Computed values

monoclinic zirconium oxide [P2_1/c, monoclinic], Ru at the Zr position, charge +1, spin 3/2, about C1 symmetry, nucleus: O with 1 Ru at 2.04 Å and 3 Zr at 2.21 to 2.51 Å, 2.04 Å from the atom with the most spin / r2SCAN on HSE06 geometries (remark: in a test radical the isotropic part was over 25% off the all-electron value) / ¹⁷O Fermi contact term -6.39 MHz / A_dip(¹⁷O) (A∥ = A_iso + 2A_dip) 3.39 MHz
monoclinic hafnium dioxide, C at the O position next to Sc at the Hf position, charge 0, spin 1/2, on the O site with 3 Hf at a mean 2.08 Å, about C1 symmetry, nucleus: O with 4 Hf at 2.11 to 2.27 Å, 2.55 Å from the atom with the most spin / r2SCAN on HSE06 geometries (remark: in a test radical the isotropic part was over 25% off the all-electron value) / ¹⁷O Fermi contact term -15.6 MHz / A_dip(¹⁷O) (A∥ = A_iso + 2A_dip) -4.46 MHz
rutile titania, Pt at the Ti position, charge +2, spin 1, about C1 symmetry, nucleus: O with 3 Ti at 1.91 to 2.00 Å, 2.77 Å from the atom with the most spin, mean of 2 alike / PBEsol on HSE06 geometries / ¹⁷O Fermi contact term -0.79 MHz / A_dip(¹⁷O) (A∥ = A_iso + 2A_dip) -1.74 MHz / net spin within the atom's Voronoi cell 0.021 electrons
tetragonal germanium oxide, oxygen divacancy, charge +1, spin 1/2, about C2h symmetry, nucleus: O with 3 Ge at 1.88 to 1.93 Å, 1.93 Å from the atom with the most spin, mean of 2 alike / DD-PBE0 on HSE06 geometries / ¹⁷O Fermi contact term -3.51 MHz / A_dip(¹⁷O) (A∥ = A_iso + 2A_dip) -0.74 MHz / oxygen-17 quadrupole coupling constant (QCC) 8.40 MHz / net spin within the atom's Voronoi cell 0.002 electrons
wurtzite ZnO [P63mc], Al on Zn's site next to Cu on Zn's site, charge +1, spin 1/2, about Cs symmetry, nucleus: O with 1 Cu at 1.93 Å and 3 Zn at 1.97 to 1.99 Å, 1.93 Å from the atom with the most spin, mean of 2 alike / r2SCAN on HSE06 geometries (remark: in a test radical the isotropic part was over 25% off the all-electron value) / ¹⁷O Fermi contact term -19.0 MHz / A_dip(¹⁷O) (A∥ = A_iso + 2A_dip) -13.0 MHz
monoclinic gallia, Bi at the Ga position, charge +1, spin 1/2, on the Ga site with 6 O at a mean 2.00 Å, about Cs symmetry, nucleus: O with 2 Ga at 1.84 Å and 1 Bi at 2.14 Å, 2.14 Å from the atom with the most spin / DD-PBE0 on HSE06 geometries / ¹⁷O Fermi contact term -97.2 MHz / A_dip(¹⁷O) (A∥ = A_iso + 2A_dip) -19.5 MHz / oxygen-17 quadrupole coupling constant (QCC) 6.84 MHz / net spin within the atom's Voronoi cell 0.116 electrons
HfZrO4 [Pc], Al on Zr's site next to Ti on Hf's site, polar orthorhombic phase, Hf and Zr in alternate (001) planes, charge -2, spin 1/2, about C1 symmetry, nucleus: O with 1 Ti at 2.02 Å and 2 Zr at 2.03 to 2.15 Å, 2.02 Å from the atom with the most spin / DD-PBE0 on HSE06 geometries / ¹⁷O Fermi contact term 3.44 MHz / A_dip(¹⁷O) (A∥ = A_iso + 2A_dip) -0.87 MHz / oxygen-17 quadrupole coupling constant (QCC) 1.60 MHz / net spin within the atom's Voronoi cell 0.003 electrons
alpha-Al2O3 [R-3c], Ru on Al's site, charge -2, spin 1/2, about C1 symmetry, nucleus: O with 3 Al at 1.79 to 1.95 Å and 1 Ru at 2.14 Å, 2.14 Å from the atom with the most spin, mean of 2 alike / HSE (remark: this charge is never the stable one) / ¹⁷O Fermi contact term -8.00 MHz / A_dip(¹⁷O) (A∥ = A_iso + 2A_dip) -1.55 MHz / oxygen-17 quadrupole coupling constant (QCC) 2.33 MHz / ηQ 0.48 / net spin within the atom's Voronoi cell 0.005 electrons / site-projected net spin of s character (PAW sphere) 0.001 electrons
MgO [Fm-3m], Ga on Mg's site next to a vacancy of Mg, charge +2, spin 3/2, about C2v symmetry, nucleus: O with 6 Mg at 2.07 to 2.16 Å, 2.93 Å from the atom with the most spin, mean of 4 alike / HSE / ¹⁷O Fermi contact term -0.82 MHz / A_dip(¹⁷O) (A∥ = A_iso + 2A_dip) -1.94 MHz / oxygen-17 quadrupole coupling constant (QCC) -0.78 MHz / ηQ 0.45 / net spin within the atom's Voronoi cell 0.032 electrons / site-projected net spin of s character (PAW sphere) 0.001 electrons
alpha-quartz silicon dioxide [P3_221, trigonal], S at the O position next to Sn at the Si position, charge +1, spin 1/2, about C1 symmetry, nucleus: O with 1 Si at 1.62 Å and 1 Sn at 1.91 Å, 3.04 Å from the atom with the most spin / HSE / ¹⁷O Fermi contact term -7.40 MHz / A_dip(¹⁷O) (A∥ = A_iso + 2A_dip) -4.82 MHz / oxygen-17 quadrupole coupling constant (QCC) -5.92 MHz / ηQ 0.51 / net spin within the atom's Voronoi cell 0.027 electrons / site-projected net spin of s character (PAW sphere) 0.001 electrons
hexagonal lanthanum(III) oxide [P-3m1, trigonal], Si at the La position next to Sr at the La position, charge +1, spin 1/2, about C1 symmetry, nucleus: O with 1 Si at 1.65 Å and 2 La at 2.62 to 2.73 Å, 2.8 Å from the atom with the most spin / PBEsol on HSE06 geometries (remark: a lower, rearranged state exists) / ¹⁷O Fermi contact term -9.45 MHz / A_dip(¹⁷O) (A∥ = A_iso + 2A_dip) -15.6 MHz / oxygen-17 quadrupole coupling constant (QCC) -2.33 MHz / net spin within the atom's Voronoi cell 0.100 electrons
ZrSiO4 (zirconium orthosilicate) [I4_1/amd, tetragonal], F at the O position next to H at an interstitial site, charge +1, spin 1/2, about C1 symmetry, nucleus: O with 1 Si at 1.61 Å and 2 Zr at 2.20 to 2.23 Å, 2.2 Å from the atom with the most spin / r2SCAN on HSE06 geometries (remark: this charge is never the stable one; in a test radical the isotropic part was over 25% off the all-electron value) / ¹⁷O Fermi contact term -1.64 MHz / A_dip(¹⁷O) (A∥ = A_iso + 2A_dip) -1.94 MHz
HfSiO4 (hafnium orthosilicate) [I4_1/amd, tetragonal], B at the Si position next to N at the O position, charge +3, spin 1/2, about C1 symmetry, nucleus: O with 1 B at 1.41 Å and 2 Hf at 2.13 to 2.34 Å, 2.58 Å from the atom with the most spin / PBEsol on HSE06 geometries / ¹⁷O Fermi contact term 0.01 MHz / A_dip(¹⁷O) (A∥ = A_iso + 2A_dip) -2.16 MHz / oxygen-17 quadrupole coupling constant (QCC) -4.06 MHz / net spin within the atom's Voronoi cell 0.015 electrons